{"formula": "Cu(111) (clean) vs. a-SiO2 (4.1 OH nm⁻²)", "case": "initial uptake of (cyclopentadienyl)tris(dimethylamido)hafnium after the inhibitor pyrrole (100 Pa; a full layer wherever it stays), precursor at 10 Pa", "xc": "transition-state theory on r²SCAN+rVV10 (no better than guessing on published processes)", "remark": "this method missed its lab check on sticking probabilities; first steps on ideal surfaces, not a film's selectivity; one patch of a glass that a learned potential made; the slab has a lower form; this approach missed its lab check on selectivity; uptake on Cu(111) is rough; uptake on SiO2 is rough", "log10 of the uptake rate on Cu(111) over that on SiO2 (150 °C)": -7.0, "log10 of the uptake rate on Cu(111) over that on SiO2 (250 °C)": -6.9, "log10 of the uptake rate on Cu(111) over that on SiO2 (350 °C)": -6.8}